DFT results

formula; symmetry; system; theory; largest spin moment on one atom [μB]
AuBa2CoN2; No. 47; in the Ba2CoCuN2 lattice; HSE06; 1.757